{"compound": "amorphous La2Hf2O7", "system": "reaction Hf-O + HF → Hf-F + H-O of one molecule with one Hf-O bond, at one 2.03 Å bond picked for a low transition state, with the attacked Hf bonded to 6 O, and the leaving O to 1 Hf and 3 La at angles of 87°, 95° and 96° to the bond", "method": "rev-vdW-DF2 on r2SCAN+rVV10 geometries", "remark": "the same calculation in r2SCAN+rVV10 missed its lab check on reaction energies; a learned potential made the glass; other bonds change too; the search is unsure in glasses with a metal; the molecule falls apart with no barrier; the attacked bond doesn't fully break; the energy may include a settling of the glass", "reaction energy relative to the gas-phase molecule and the pristine glass (negative = exothermic) [eV]": -1.21}
{"compound": "clean (100) facet of the cubic polymorph of TaN (distorted structure)", "system": "N atom (bonded to O, and to Ta of the surface) of intact adsorbed NO, θ = 0.65 nm⁻²", "method": "r2SCAN ΔSCF on r2SCAN+rVV10 geometries", "remark": "its lab check passed, but had no case like this; the thin slab distorts; the surface is metastable, as it has a lower form; the slab is probably too thin, so it may be 0.4 eV off; a bond of the surface opens", "BE(N 1s) relative to the Fermi edge with single-line experimental calibration [eV]": 397.62, "N 1s chemical shift referenced to the substrate's own N 1s line [eV]": -0.80, "initial-state contribution to the N 1s core-level shift relative to the substrate peak [eV]": -0.86, "core-hole screening contribution to the N 1s BE shift relative to the substrate signal [eV]": 0.06}
{"compound": "the aqueous cleavage of the Si-Ge bond of Si(SiH3)2(OH)-GeH3 (a cluster model of SiGe) by F⁻", "system": "3 further explicit waters, etchant at 1 mol/L, associative path", "method": "ωB97M-V/SMD//B3LYP-D4", "remark": "this method missed its lab check; a lower path may exist; ωB97M-V's barriers for Ge and SiGe are far above those from measured etch rates", "Gibbs energy of activation at 25 °C taken as the largest increase from the reactants or any preceding minimum [kJ mol⁻¹]": 46.0, "log10 of the reaction rate per bond in 1/s from the Eyring equation at 25 °C with 1 M etchant": 4.7, "log_10 of the second-order transition-state theory rate constant per bond in M⁻¹ s⁻¹ (25 °C, dilute limit)": 4.7}
{"compound": "vacancy on the C site near the SiO2-on-4H-SiC(1-100) interface", "system": "site bonded to 1 O + 3 Si, 4H-SiC region, 0.2 Å from interface 2", "method": "TASK", "remark": "one site in one model; one charge is only metastable; the defect moves or rebonds away from this site; includes a wider rearrangement of the stack; the same calculation in HSE06 missed its lab check", "ε(+2/+1) − E_VBM, 4H-SiC [eV]": -0.24, "ε(+2/0) − E_VBM, 4H-SiC [eV]": -0.18, "ε(+1/0) − E_VBM, 4H-SiC [eV]": -0.12, "ε(0/-1) − E_VBM, 4H-SiC [eV]": 3.95, "ε(0/-2) − E_VBM, 4H-SiC [eV]": 3.60, "ε(-1/-2) − E_VBM, 4H-SiC [eV]": 3.24}
{"compound": "wurtzite GaN", "space_group": "P6_3mc", "system": "complex formed by Cd on the Ga site and Mn on the Ga site, charge +1, spin 1, about Cs symmetry, nucleus: Ga with 4 N at 1.92 to 2.03 Å, 3.2 Å from the atom with the most spin, mean of 2 alike", "method": "HSE", "remark": "the isotropic part lacks core polarization", "Fermi contact term for ⁶⁹Ga [MHz]": 27.0, "b(⁶⁹Ga) (axial hf term, A∥ = a + 2b) [MHz]": 1.87}
{"compound": "4H-SiC", "system": "complex formed by vanadium on the Si site and H at an interstitial site, 4H host, h site of the Si sublattice, -1 charge state, spin-1/2, near-Cs symmetry", "method": "HSE", "remark": "a mean over unlike nuclei or directions", "net spin magnetization summed over all C sites [electrons]": -0.06, "net spin magnetization summed over all H sites [electrons]": 0.02, "net spin magnetization summed over all Si sites [electrons]": 0.06, "net spin magnetization summed over all V sites [electrons]": 0.99}
{"compound": "gaseous GeOBr2", "system": "name: dibromooxogermanium", "method": "G0W0@ωB97X-D3(BJ)//ωB97X-D3(BJ)", "remark": "not checked against measurements", "binding energy of occupied level 10 counted down from the HOMO, degenerate levels counted once [eV]": 25.2, "binding energy of occupied level 11 counted down from the HOMO, degenerate levels counted once [eV]": 25.7, "binding energy of occupied level 12 counted down from the HOMO, degenerate levels counted once [eV]": 28.4}
{"compound": "reaction W((CH3)3CN)2(N(CH3)2)2(g) + 2 Zn(C2H5)2(g) → W(s) + 2 Zn(g) + 2 CH3C(CH2)CH3(g) + 4 C2H4(g) + 4 HCN(g) + 7 H2(g)", "method": "r2SCAN+rVV10//rev-vdW-DF2", "remark": "this method missed its lab check, putting depositions too far uphill", "E_elec(products) − E_elec(reactants) [eV]": 15.51, "reaction Gibbs energy at 200 °C with all gaseous species at partial pressures of 1 bar [eV]": 3.02, "reaction Gibbs energy at 300 °C with all gaseous species at partial pressures of 1 bar [eV]": 0.85, "reaction Gibbs energy at 400 °C with all gaseous species at partial pressures of 1 bar [eV]": -1.34}